Simulation summary

crystal; case; method; result
pre-reaction complex of the gas-phase protolysis TiCl₄ + CH₃SH → Ti(CH₃S)Cl₃ + HCl; singlet spin state; ωB97X-D3(BJ); "titanium–chlorine distance for the bond that the reaction cleaves 2.19 Å; Ti-Cl Mayer bond order (bond broken by the reaction) 1.11; hydrogen–sulfur distance for the bond that the reaction cleaves 1.34 Å; H-S Mayer bond order (bond broken by the reaction) 0.95; Ti-S internuclear distance for the bond formed in going from reactants to products 2.66 Å; Mayer bond order of the Ti–S bond formed in the reaction 0.48"
gas-phase abstraction from Ti(CH₃)Cl₃ by CH₃ to form Ti(CH₃)Cl₂ and CH₃Cl; -; ωB97X-D3(BJ); "Ti–Cl bond distance (reacting bond, first reactant) 2.17 Å; Mayer bond order of the reacting Ti-Cl bond in the first reactant 1.15; Hirshfeld charge of Ti in the first reactant 0.45 e"
reactant complex of the gas-phase abstraction Ti(N(CH3)2)2Cl2 + H → Ti(N(CH3)2)2Cl + HCl; doublet state; ωB97X-D3(BJ); "titanium–chlorine distance for the bond that the reaction cleaves 2.24 Å; Ti-Cl Mayer bond order (bond broken by the reaction) 1.07; H-Cl internuclear distance for the bond formed in going from reactants to products 2.72 Å; Mayer bond order of the H–Cl bond formed in the reaction 0.00"
gas-phase ligand exchange Ti(CH3)2Cp2 + SiH2Cl2 → Ti(CH3)Cp2Cl + SiH2ClCH3; -; ωB97X-D3(BJ); "length of the newly formed Ti–Cl bond in the first product 2.32 Å; Ti-Cl Mayer BO (bond formed, product 1) 1.06; Hirshfeld stockholder charge on the first product's titanium atom 0.32 e; r_Si–C (new bond in product 2) 1.86 Å; Mayer bond order of the second product's new silicon–carbon bond 1.13; Hirshfeld atomic charge of Si in the second reaction product 0.35 e"